According to LDA, Fe$_3$Ni$_3$Au$_2$ (space group P2/m) (remark: doubtful: the cell and its end members may not have kept one structure) has an energy of mixing from Fe3Ni5 and Fe3Au5 in the P2/m structure of 63.46 meV/atom.
According to LDA, Fe$_3$NiAu$_4$ (space group P2/m) (remark: doubtful: the cell and its end members may not have kept one structure) has an energy of mixing from Fe3Ni5 and Fe3Au5 in the P2/m structure of 7.386 meV/atom.